First-principles data

HSE06 run on HZO (Pc, #7), F-F pair (F_O–F_O), polar orthorhombic phase, Hf and Zr in alternate (001) planes, charge +1, spin 1/2, on the O site with 1 Hf and 2 Zr at a mean 2.11 Å and the O site with 2 Hf and 1 Zr at a mean 2.11 Å, about C1 symmetry, nucleus: Zr with 7 O at 2.03 to 2.30 Å, 3.47 Å from the atom with the most spin (remark: not checked against measurements; this charge is never the stable one) finished: e²qQ/h (⁹¹Zr) = 23.4 MHz, electric field gradient asymmetry parameter = 0.60
DD-PBE0 on HSE06 geometries run on monoclinic HfO2 (P21/c), W on Hf's site next to Zr on Hf's site, charge 0, spin 1, about C1 symmetry, nucleus: Zr with 7 O at 2.04 to 2.27 Å, part of the defect, 3.91 Å from the atom with the most spin (remark: not checked against measurements) finished: e²qQ/h (⁹¹Zr) = -26.5 MHz
r2SCAN on HSE06 geometries run on monoclinic zirconium dioxide (P2₁/c, #14), Ta-Ge pair (Ta_Zr–Ge_Zr), charge 0, spin 1/2, about C1 symmetry, nucleus: Zr with 7 O at 2.05 to 2.28 Å, 3.65 Å from the atom with the most spin (remark: not checked against measurements; this charge is never the stable one) finished: e²qQ/h (⁹¹Zr) = -20.2 MHz